Simulation summary

- 4H-silicon carbide, vanadium substituting for Si complexed with a vacant C site, 4H polytype, charge +1, spin 1, on the hexagonal site of C and the hexagonal site of Si, about C3v symmetry, nucleus: Si with 4 C at 1.88 to 1.89 Å, 3.28 Å from the atom with the most spin, mean of 3 alike: HSE06 hybrid DFT (remark: the isotropic part lacks core polarization) principal ²⁹Si hyperfine value (smallest in size) -7.90 MHz, principal ²⁹Si hyperfine value (middle in size) -7.96 MHz, principal ²⁹Si hyperfine value (largest in size) -10.3 MHz
- diamond cubic Si (space group Fd-3m), Ga on Si's site next to interstitial Mn, charge 0, spin 2, about Cs symmetry, nucleus: Si with 3 Si at 2.34 to 2.39 Å, 1 Ga at 2.45 Å and 1 Mn at 2.77 Å, 2.77 Å from the atom with the most spin: HSE06 hybrid DFT (remark: the isotropic part lacks core polarization) principal ²⁹Si hyperfine value (smallest in size) -5.36 MHz, principal ²⁹Si hyperfine value (middle in size) -5.46 MHz, principal ²⁹Si hyperfine value (largest in size) -7.83 MHz